Computed values

[B2GP-PLYP-D3(BJ)//ωB97X-D3(BJ)] gas-phase dissociative electron attachment e⁻ + SnMe2Br2 → SnMe2Br⁻ + Br (remark: not checked against measurements): E_th (thermochemical, 0 K) = 1.10 eV
[B2GP-PLYP-D3(BJ)//ωB97X-D3(BJ)] gas-phase reaction e + CClBrI → CClI + Br⁺ + 2e (remark: not checked against measurements): E_th (thermochemical, 0 K) = 14.09 eV
[PBE0-D3(BJ)//ωB97X-D3(BJ)] electron-induced heterolysis VO(NH₂) → VO⁺ + NH₂⁻ in the gas phase (remark: not checked against measurements): E_th (thermochemical, 0 K) = 10.08 eV
[PBE0-D3(BJ)//ωB97X-D3(BJ)] gas-phase dissociative ionization e⁻ + InMe2(Me-amd) → InMe2⁺ + Me-amd + 2 e⁻, Me-amd: N,N'-dimethylacetamidinato (remark: not checked against measurements): E_th (thermochemical, 0 K) = 9.29 eV
[B2GP-PLYP-D3(BJ)//ωB97X-D3(BJ)] the gas-phase ion-pair formation e⁻ + Sn(OtBu) → Sn⁻ + OtBu⁺ (rearranged) + e⁻ (remark: not checked against measurements): E_th (thermochemical, 0 K) = 8.04 eV
[CCSD(T)//ωB97X-D3(BJ)] electron-impact dissociative attachment of VH₄ gas forming VH₃ and H⁻ (remark: not checked against measurements): E_th (thermochemical, 0 K) = 1.07 eV
[r2SCAN-D4//ωB97X-D3(BJ)] dissociative electron ionisation of an isolated LaI₃ molecule into LaI₂⁺, atomic iodine and 2 outgoing electrons (remark: not checked against measurements; includes a large, rough spin-orbit shift): E_th (thermochemical, 0 K) = 9.78 eV
[r2SCAN-D4//ωB97X-D3(BJ)] gas-phase dissociative electron attachment e⁻ + SnMe2(vinyl) → SnMe(vinyl)⁻ + CH3 (remark: not checked against measurements): E_th (thermochemical, 0 K) = 0.48 eV
[CCSD(T)//ωB97X-D3(BJ)] gas-phase reaction e + SOI₂ → SI₂ + O⁺ + 2e (remark: not checked against measurements): E_th (thermochemical, 0 K) = 17.28 eV
[B2GP-PLYP-D3(BJ)//ωB97X-D3(BJ)] gas-phase ion-pair formation e⁻ + GaHEt → GaH⁻ + C2H5⁺ + e⁻ (remark: not checked against measurements): E_th (thermochemical, 0 K) = 9.31 eV
[PBE0-D3(BJ)//ωB97X-D3(BJ)] gas-phase dissociative electron attachment e⁻ + Si(iBu)Cl2 → SiCl2⁻ + iBu (remark: not checked against measurements): E_th (thermochemical, 0 K) = 0.77 eV
[CCSD(T)//ωB97X-D3(BJ)] electron-impact ion-pair formation from gas-phase AsO₂F giving AsOF⁺ and O⁻ (remark: not checked against measurements): E_th (thermochemical, 0 K) = 12.80 eV